trigonal Ta2C(01-11) deposited on cubic CaSe(100) / r2SCAN+rVV10 with HSE06 band edges (remark: this method failed a lab check: a barrier's change between two metals on one substrate) / Ec − EF at the interface 0.37 eV / EF − Ev at the interface 2.48 eV
rhombohedral MoS2(0001)/cubic GaSb(111)A heterojunction / r2SCAN+rVV10 with HSE06 band edges / valence band offset ΔEv (positive if lower in GaSb) -0.90 eV / conduction band offset ΔEc (positive if lower in GaSb) -0.11 eV
Co(0001) on HfSi(210) (FeB structure) / r2SCAN+rVV10 (remark: this method failed its lab check) / work of separation (WoS) 3.59 J m⁻² / work of adhesion Wad (at most 2γ_metal) 3.59 J m⁻² / wetting angle θ 66 degrees
R-3m Ti8C5(0001) on Pm-3m KHgF3(100) / r2SCAN+rVV10 (remark: this method failed a lab check: work of separation) / work of interfacial separation 5.97 J m⁻²
perovskite LaLuO3(100) with a tetragonal AlGaAs2(112) [zincblende (110)] overlayer / r2SCAN+rVV10 / work of interfacial separation 1.74 J m⁻² / minimum distance across the interface d_min 1.77 angstrom / interface dipole (ID) 1.64 eV
tetragonal Ca2ZnN2(001) with an orthorhombic Rb2Se3(010) overlayer / r2SCAN+rVV10 / work of interfacial separation 0.46 J m⁻² / minimum distance across the interface d_min 2.98 angstrom / interface dipole (ID) 0.27 eV
Sc replacing Al or Ga at the interface of Al0.25Ga0.75As grown on GaAs(001), 1.56×10¹⁴ cm⁻² / DFT-HSE06 / segregation energy E_seg from the GaAs interior -0.05 eV / segregation energy E_seg from the Al0.25Ga0.75As interior 0.01 eV / energy of partitioning from GaAs into Al0.25Ga0.75As -0.06 eV / band offset shift (Al0.25Ga0.75As − GaAs) 0.00 eV
tetragonal CsN3(112) with a PuBr3-type DyCl3(001) overlayer / r2SCAN+rVV10 / work of interfacial separation 0.30 J m⁻² / minimum distance across the interface d_min 2.34 angstrom / interface dipole (ID) 1.49 eV